{"formula": "α-aluminium oxide", "case": "interstitial Ni atom (Ni_i), charge +1, spin 1/2, about Ci symmetry, nucleus: Al with 6 O at 1.84 to 1.97 Å, 3.67 Å from the atom with the most spin, mean of 2 alike", "xc": "DD-PBE0 on HSE06 geometries", "quadrupole coupling constant CQ(²⁷Al) [MHz]": 2.10, "local spin population from Voronoi analysis [electrons]": 0.001}
{"formula": "interstitial O near the interface of GeO2 on Ge(001)", "case": "5.2 Å into the amorphous GeO2 from interface 1, bonded to 1 Ge + 1 O at charge 0, bonded to 2 Ge at charge -2, Fermi level at the VBM of Ge, against O2 molecules", "xc": "DFT-r2SCAN", "remark": "one site in one model; the defect moves or rebonds away from this site; its depth differs with its charge; not checked against measurements", "defect formation energy in charge state -2 [eV]": 0.52}
{"formula": "amorphous multicomponent oxide with In, Ga and Zn cations in a mole ratio of 3:2:1", "case": "O atom (bonded to 2 In and 1 Ga; to 2 In and 2 Ga without the defect; 2.18 Å from the defect) at an O vacancy (charge +2; the missing O was bonded to 1 In and 2 Ga; nearest metals In at 1.9 Å, Ga at 2.2 Å, Ga at 2.7 Å, Ga at 3.4 Å and Ga at 3.5 Å)", "xc": "DFT-r2SCAN", "remark": "such values missed their lab check; a learned potential made the glass; includes a lasting rearrangement of the glass", "NQCC C_Q for ¹⁷O [MHz]": 4.48, "quadrupolar asymmetry parameter ηQ": 0.53}
{"formula": "diamond cubic elemental silicon", "sg": "Fd-3m, no. 227", "case": "S–Sn complex (SSi–SnSi), ground-state configuration in each charge state", "xc": "DFT-r2SCAN", "(+/0) defect level above the top of the valence band [eV]": 0.63, "shift per unit pressure of the (+1/0) defect level measured from the valence band edge, ET − EV [meV/GPa]": -9, "pressure coefficient of the (+1/0) transition level relative to the conduction band, as depth below the CBM [meV/GPa]": -8}
{"formula": "tetragonal HfAl3", "sg": "I4/mmm, no. 139", "case": "free-standing [001] nanowire (d = 0.94 nm), D0_22, 36-atom repeat unit (Al27Hf9)", "xc": "DFT-r2SCAN", "remark": "not checked against measurements; partly reconstructed from the ideal cut; a lower structure may have been missed", "per-atom excess energy E_exc vs. bulk (0 K) [eV atom⁻¹]": 0.859, "effective surface energy γ_eff at 0 K (excess energy per nominal area) [J/m2]": 1.90}
{"formula": "interstitial germanium impurity in amorphous hydrogenated silicon-rich nitride (SiN:H, 13% H)", "case": "defect charge +4, EF at mid-gap, mean over cells (lowest-energy site in each)", "xc": "r²SCAN+rVV10 on r²SCAN geometries", "remark": "not checked against measurements; the glass is a bond-switching model", "solution energy relative to bulk Ge [eV]": 7.27, "solution energy relative to an isolated Ge atom [eV]": 3.21}
{"formula": "inward diffusion of S at the Si-terminated MnP-structured RhSi(011) surface", "case": "cell convention b < a < c, S, 1.3 nm⁻², most stable site with depth d ≤ 2.15 Å → most stable site with 2.15 Å ≤ d ≤ 4.3 Å", "xc": "rev-vdW-DF2", "remark": "not checked against measurements; metastable, as a structure with a displaced host atom lies over 1 eV lower; a whole plane shifted sideways, so it may depend on the slab's size; a lower route may have been missed; the saddle leads to a state with a displaced host atom; not the effective barrier, as the route passes a lower minimum that would trap the atom", "ETS − EIS without zero-point energy [eV]": 1.84}
{"formula": "short-circuited CoSi2(001)/Hf0.5Zr0.5O2(001)/CoSi2(001) capacitor with a ferroelectric Pca2_1 film and Si-terminated electrodes", "case": "8 cation planes thick, ordered alloy, fluorite-type CoSi2 strained to fit the film, abrupt single-domain model, polarization counted from cubic fluorite, with 1/2 N added for each outermost cation at its top interface, polarized toward the top interface, at the interface that the polarization points away from", "xc": "r²SCAN+rVV10", "remark": "not checked against measurements; the electrode is strained by up to 5.1%", "out-of-plane separation Δz between the film's outermost cations and the electrode's terminating plane [Å]": 2.83, "buckling of the interfacial electrode plane [Å]": 0.10, "electrode Bader charge (half nearest the interface) [e/nm²]": 3.97, "average Bader charge of the film's outermost O atoms [e]": -1.50, "height of the film's outermost O atom relative to its last cation plane [Å]": 1.21}